Computed values

Q: What does SevenNet-l3i5 (machine-learned potential) give for Ge₃S₃Se₂Sn₂ (Cm, #8)?
A: The elastic Debye temperature θ_D is 159.7 K.